{"formula": "YPO4(100) [I41/amd] with a TaP(101) [I41md] overlayer", "xc": "r2SCAN+rVV10 with HSE06 band edges", "remark": "this method failed a lab check: a barrier's change between two metals on one substrate", "electron barrier [eV]": 3.20, "hole barrier [eV]": 4.67}
{"formula": "a-Zr0.6La0.4O1.8 on a 4H-SiC substrate", "xc": "r2SCAN meta-GGA", "remark": "a learned potential made the glass", "insulator density [g/cm³]": 5.69, "insulator's optical permittivity": 4.39}
{"formula": "ThOTe(001) [P4/nmm] on top of AgIn5Se8(001) [P-42m]", "xc": "r2SCAN+rVV10", "work of separation [J/m²]": 0.435, "shortest distance across [Å]": 2.88, "interface dipole [eV]": -0.0488}
{"formula": "SnS on BiTeBr", "xc": "HSE06 with r2SCAN's spin-orbit shift", "remark": "unreliable, as it has next to no gap", "computed lower sheet's gap [eV]": 1.41, "computed upper sheet's gap [eV]": 2.13}
{"formula": "In(110) [I4/mmm] on top of Hf2Te(001) [C2/m]", "xc": "r2SCAN+rVV10", "work of separation [J/m²]": 1.06, "shortest distance across [Å]": 3.02, "contact potential [eV]": 0.722}
{"formula": "Fm-3m Rh2P(111) on P-3m1 HfSe2(0001)", "xc": "r2SCAN+rVV10", "shortest distance across [Å]": 2.52, "interface dipole [eV]": -0.390}
{"formula": "RbF(100) [Fm-3m] with a Hf2Ge(211) [I4/mcm] overlayer", "xc": "r2SCAN+rVV10 with HSE06 band edges", "remark": "this method failed a lab check: a barrier's change between two metals on one substrate", "electron barrier [eV]": 0.800, "hole barrier [eV]": 6.94}
{"formula": "WN(10-12) [P-6m2] on top of Ge(100) [Fd-3m]", "xc": "r2SCAN+rVV10", "remark": "this method failed a lab check: work of separation", "work of separation [J/m²]": 2.70}
{"formula": "MgO(100) [Fm-3m] on top of CsPbCl3(100) [Pm-3m]", "xc": "r2SCAN+rVV10", "work of separation [J/m²]": 0.418, "shortest distance across [Å]": 2.95, "interface dipole [eV]": 0.0487}
{"formula": "Fm-3m CeO2(110) on Pnma LaGaO3(001)", "xc": "r2SCAN+rVV10", "work of separation [J/m²]": 1.52, "shortest distance across [Å]": 2.29, "interface dipole [eV]": -1.54}
{"formula": "P42/mnm ZnSb2O6(101) on R-3 MgPdF6(01-12)", "xc": "r2SCAN+rVV10", "work of separation [J/m²]": 1.27, "shortest distance across [Å]": 1.95, "interface dipole [eV]": -0.411}
{"formula": "ThO2(111) covered by Ir(111)", "xc": "r2SCAN+rVV10", "remark": "this method failed a lab check: a work of adhesion's change between two substrates", "work of separation [J/m²]": 1.24, "work of adhesion (at most twice the metal's surface energy) [J/m²]": 1.24, "contact angle [degrees]": 125}
{"formula": "SrH2(100) [Pnma] on top of GaAs(110) [F-43m]", "xc": "r2SCAN+rVV10", "work of separation [J/m²]": 1.26, "shortest distance across [Å]": 1.64, "interface dipole [eV]": -1.52}
{"formula": "2D heterostructure W0.75Mo0.25S2/MoTe2", "xc": "r2SCAN+rVV10 with HSE06 band edges", "remark": "this method failed a lab check: barrier for holes", "hole barrier from the lower sheet into the upper [eV]": 0.835}
{"formula": "GaAs(110) [F-43m] deposited on CaSnF6(01-12) [R-3]", "xc": "r2SCAN+rVV10 with HSE06 band edges", "valence offset (film less substrate) [eV]": 6.53, "conduction offset (film less substrate) [eV]": -0.131}
{"formula": "Sb2S3(100) [Pnma] on top of Sb2Se3(100) [Pnma]", "xc": "r2SCAN+rVV10", "work of separation [J/m²]": 0.428, "shortest distance across [Å]": 3.49, "interface dipole [eV]": 0.117}
{"formula": "TiSi2(010) [Cmcm] on top of AlF3(01-12) [R-3c]", "xc": "r2SCAN+rVV10", "remark": "this method failed a lab check: work of separation", "work of separation [J/m²]": 0.740}
{"formula": "In0.0625Al0.5625Ga0.375N/Ga0.875In0.125N heterostructure grown on GaN(0001)", "xc": "HSE06 with spin–orbit coupling", "electron barrier from the first layer into the second [eV]": -0.791, "computed first layer's gap [eV]": 3.95, "computed second layer's gap [eV]": 2.75}
{"formula": "CoAl2O4(111) [Fd-3m] on top of Ta3N5(110) [Cmcm]", "xc": "r2SCAN+rVV10", "work of separation [J/m²]": 1.41, "shortest distance across [Å]": 1.85, "interface dipole [eV]": 0.928}
{"formula": "BaAg5(11-21) [P6/mmm] on top of CaWO4(001) [I41/a]", "xc": "r2SCAN+rVV10", "remark": "this method failed a lab check: work of separation", "work of separation [J/m²]": 0.607}
{"formula": "TiH2(101) [I4/mmm] on top of TiSi2(001) [Fddd]", "xc": "r2SCAN+rVV10", "work of separation [J/m²]": 2.61, "shortest distance across [Å]": 1.90, "contact potential [eV]": 0.400}
{"formula": "BaO2(001) [I4/mmm] on top of BP(110) [F-43m]", "xc": "r2SCAN+rVV10", "work of separation [J/m²]": 0.379, "shortest distance across [Å]": 2.72, "interface dipole [eV]": -0.615}
{"formula": "YPd3(111) [Pm-3m] on top of LaPd3(111) [Pm-3m]", "xc": "r2SCAN+rVV10", "work of separation [J/m²]": 3.27, "shortest distance across [Å]": 2.89, "contact potential [eV]": 0.447}
{"formula": "Cmc21 SrBi2Ta2O9(110) on F-43m VFeSb(110), fit 2", "xc": "r2SCAN+rVV10", "work of separation [J/m²]": 1.68, "shortest distance across [Å]": 1.84, "interface dipole [eV]": -0.461}
{"formula": "ML PtSe2 in contact with WSi2(110)", "xc": "r2SCAN+rVV10", "unrelaxed work of separation [J/m²]": 1.21, "spacing [Å]": 2.58, "work function of the contact [eV]": 4.27, "change of vacuum level on adding the sheet [eV]": 0.624}
{"formula": "AlP(110) [F-43m] on top of BaTiO3(110) [P4mm], fit 4", "xc": "r2SCAN+rVV10", "work of separation [J/m²]": 1.20, "shortest distance across [Å]": 1.63, "interface dipole [eV]": 0.603}
{"formula": "Hf2Ge(211) [I4/mcm] on top of MgWO4(010) [P2/c]", "xc": "r2SCAN+rVV10", "shortest distance across [Å]": 2.06, "interface dipole [eV]": 0.732}
{"formula": "NiGeTeO6", "sg": "P-31c", "xc": "r2SCAN+U", "volume [Å³/atom]": 11}
{"formula": "2D heterostructure YOI/W0.5Mo0.5Te2", "xc": "HSE06 with r2SCAN's spin-orbit shift", "computed lower sheet's gap [eV]": 1.29, "computed upper sheet's gap [eV]": 4.44}
{"formula": "P-3m1 Ti2O(01-11) on I-42d ZnSnAs2(110)", "xc": "r2SCAN+rVV10 with HSE06 band edges", "remark": "this method failed a lab check: a barrier's change between two metals on one substrate", "electron barrier [eV]": 0.305, "hole barrier [eV]": 0.338}
{"formula": "Ir2P(110) [Fm-3m] on top of PbTiO3(100) [P4mm], fit 2", "xc": "r2SCAN+rVV10", "shortest distance across [Å]": 2.10, "interface dipole [eV]": 1.16}
{"formula": "MgF2(100) [P42/mnm] on top of Ba5Sb4(100) [Cmce]", "xc": "r2SCAN+rVV10", "work of separation [J/m²]": 0.768, "shortest distance across [Å]": 2.58, "interface dipole [eV]": 0.163}